{"formula": "N2O* on Ir(111) bearing 2.5 pre-adsorbed N,N′-dimethylacetamidinate (Me-amd) ligands per nm²", "case": "1.61 nm² cell, Me-amd: N,N'-dimethylacetamidinate", "xc": "rev-vdW-DF2", "shortest bond from adsorbate N to surface Ir [Å]": 2.01, "shortest bond from adsorbate O to surface Ir [Å]": 2.06, "N-N bond length within the adsorbate [Å]": 1.22, "N-O bond length within the adsorbate [Å]": 1.38}